r²SCAN predicts that In2CaSi2 in P4mm (+2% biaxial strain in the (001) plane) has a density of states within about 0.2 eV of the Fermi energy of 0.185 states/eV per atom, a strain energy per atom of 6.724 meV/atom and a mean in-plane stress (negative in compression) of 1.866 GPa.
PBE predicts that t-hafnium dioxide has an a of 3.589 angstrom, a c-axis lattice parameter of 5.229 angstrom and a crystallographic density D_x of 10.38 g/cm^3. Experimentally, HfO2 (phase not stated) has a density of 10.108 g/cm³ (X-ray diffraction).
PBE predicts that InYN2 in P3m1 (on the lattice of ScInN2) (remark: doubtful) has an average high-frequency dielectric constant of 7.098 and a mean long-wavelength refractive index of 2.664.
PBEsol gives ordered Sn0.5Si0.5O2 in Cmmm (at 5 GPa) a m_h* (harmonic average over directions) of 1.310 m_e.
PBEsol predicts that GaBP2 in P-4m2 (at 5 GPa) has an a of 3.422 angstrom, a c-axis lattice parameter of 5.075 angstrom, a crystallographic density D_x of 3.980 g/cm^3, a ⟨d_NN⟩ of 2.074 angstrom, a minimum distance from Ga to its nearest neighbors of 2.263 angstrom and a largest Ga–ligand distance in the first coordination shell of 2.263 angstrom.
PBE gives PtPdGe in Pm (+1.6% biaxial strain in the (010) plane) a density of states within about 0.2 eV of the Fermi energy of 0.241 states/eV per atom, a strain energy per atom of 2.149 meV/atom and a mean in-plane stress (negative in compression) of 1.462 GPa.
r²SCAN gives ordered GaAs0.25Sb0.75 in Cm (at 2 GPa) a V/N of 26 Å3/atom.
PBEsol predicts that half-Heusler CoTiAs in F-43m (at 10 GPa) has a calculated minimum direct band gap of 2.192 eV.